Simulation summary

With r²SCAN, we obtain for trigonal La6RhIr (#163) a mean Bader charge on lanthanum atoms of 0.74 e, a mean Bader charge on rhodium atoms of -2.10 e and a mean Bader charge on iridium atoms of -2.36 e.

With r²SCAN, we obtain for orthorhombic MnInZrSe3 (#63) a mean Bader charge on manganese atoms of 0.92 e, a mean Bader charge on indium atoms of 0.68 e, a mean Bader charge on zirconium atoms of 1.84 e and a mean Bader charge on selenium atoms of -1.14 e.

Calculations on gray antimony (Sb) with r²SCAN+rVV10 yield a mean Bader charge on antimony atoms of 0.00 e.

Calculations on orthorhombic SrCu2Zn (#59) with r²SCAN yield a mean Bader charge on strontium atoms of 1.34 e, a mean Bader charge on copper atoms of -0.53 e and a mean Bader charge on zinc atoms of -0.27 e.

With r²SCAN, we obtain for orthorhombic Nd3RuO7 (#38) a mean Bader charge on neodymium atoms of 2.22 e, a mean Bader charge on ruthenium atoms of 2.12 e and a mean Bader charge on oxygen atoms of -1.25 e.

With r²SCAN, we obtain for monoclinic Ca3Ag7Ga4 (#12) a mean Bader charge on calcium atoms of 1.41 e, a mean Bader charge on silver atoms of -0.52 e and a mean Bader charge on gallium atoms of -0.15 e.

Calculations on monoclinic Ra2Am(BO3)2 (#12) with r²SCAN yield a mean Bader charge on radium atoms of 1.62 e, a mean Bader charge on americium atoms of 1.63 e, a mean Bader charge on boron atoms of 2.38 e and a mean Bader charge on oxygen atoms of -1.60 e.

With r²SCAN, we obtain for hexagonal NaCm3SiS7 (#173) a mean Bader charge on sodium atoms of 0.82 e, a Bader partial charge averaged over Cm sites of 1.90 e, a mean Bader charge on silicon atoms of 2.71 e and a mean Bader charge on sulfur atoms of -1.32 e.

With r²SCAN, we obtain for rock-salt GdP a mean Bader charge on gadolinium atoms of 1.74 e and a mean Bader charge on phosphorus atoms of -1.74 e.

With r²SCAN, we obtain for monoclinic TlLa(SeO3)2 (#15) a mean Bader charge on thallium atoms of 0.82 e, a mean Bader charge on lanthanum atoms of 2.28 e, a mean Bader charge on selenium atoms of 2.01 e and a mean Bader charge on oxygen atoms of -1.19 e.

Calculations on BaGaH4I (C2/m) with r²SCAN yield a mean Bader charge on barium atoms of 1.53 e, a mean Bader charge on gallium atoms of 1.16 e, a mean Bader charge on hydrogen atoms of -0.49 e and a mean Bader charge on iodine atoms of -0.74 e.

Calculations on tetragonal ScVGe (#129) with r²SCAN yield a mean Bader charge on scandium atoms of 1.48 e, a mean Bader charge on vanadium atoms of 0.50 e and a mean Bader charge on germanium atoms of -1.97 e.

With r²SCAN, we obtain for TiTa5Ru6 (Immm) a mean Bader charge on titanium atoms of 1.47 e, a mean Bader charge on tantalum atoms of 1.15 e and a mean Bader charge on ruthenium atoms of -1.21 e.

Calculations on monoclinic SrFe2(PO4)2·2H2O (#12) with r²SCAN+U yield a mean Bader charge on strontium atoms of 1.71 e, a mean Bader charge on iron atoms of 1.53 e, a mean Bader charge on hydrogen atoms of 0.64 e, a mean Bader charge on phosphorus atoms of 3.87 e and a mean Bader charge on oxygen atoms of -1.51 e.

Calculations on orthorhombic K2NaInP2 (#72) with r²SCAN+rVV10 yield a mean Bader charge on potassium atoms of 0.76 e, a mean Bader charge on sodium atoms of 0.79 e, a mean Bader charge on indium atoms of 0.76 e and a mean Bader charge on phosphorus atoms of -1.54 e.

Calculations on tetragonal V4Ir5Zn (#123) with r²SCAN yield a mean Bader charge on vanadium atoms of 1.25 e, a mean Bader charge on iridium atoms of -1.10 e and a mean Bader charge on zinc atoms of 0.50 e.

Calculations on monoclinic Ca4Ni3C5 (#12) with r²SCAN yield a mean Bader charge on calcium atoms of 1.44 e, a mean Bader charge on nickel atoms of -0.21 e and a mean Bader charge on carbon atoms of -1.02 e.

Calculations on orthorhombic In3AsSe2S (#31) with r²SCAN+rVV10 yield a mean Bader charge on indium atoms of 1.07 e, a mean Bader charge on arsenic atoms of -0.85 e, a mean Bader charge on selenium atoms of -0.73 e and a mean Bader charge on sulfur atoms of -0.91 e.

With r²SCAN, we obtain for tetragonal Ni4Cu5 (#139) a mean Bader charge on nickel atoms of -0.03 e and a mean Bader charge on copper atoms of 0.03 e.

Calculations on orthorhombic NbV3Ru2 (#65) with r²SCAN yield a mean Bader charge on niobium atoms of 0.12 e, a mean Bader charge on vanadium atoms of 0.83 e and a mean Bader charge on ruthenium atoms of -1.31 e.

Calculations on rhombohedral Y3Ni2 (#148) with r²SCAN yield a mean Bader charge on yttrium atoms of 1.28 e and a mean Bader charge on nickel atoms of -1.87 e.

With r²SCAN, we obtain for tetragonal Sc2GaAlC (#123) a mean Bader charge on scandium atoms of 1.55 e, a mean Bader charge on gallium atoms of -1.79 e, a mean Bader charge on aluminum atoms of 1.57 e and a mean Bader charge on carbon atoms of -2.88 e.

With r²SCAN, we obtain for tetragonal La4Ag2N (#139) a mean Bader charge on lanthanum atoms of 1.30 e, a mean Bader charge on silver atoms of -1.69 e and a mean Bader charge on nitrogen atoms of -1.83 e.

With r²SCAN, we obtain for orthorhombic Ba4CuAg3 (#25) a mean Bader charge on barium atoms of 1.08 e, a mean Bader charge on copper atoms of -0.99 e and a mean Bader charge on silver atoms of -1.11 e.